* isolated Ta adatom on Ti(0001) under 3% biaxial compressive strain: PBEsol (remark: the program warned about an electronic state; the clean slab's structure differs between functionals) shortest adatom–Ti bond length at the saddle point of the hop with the lowest activation energy 2.34 angstrom, elevation above the unadsorbed surface's outermost atom at the activated state of the easiest hop 1.39 angstrom, magnitude of the adatom's Hirshfeld magnetic moment (spin only) at the easiest hop's transition state 0.08 μB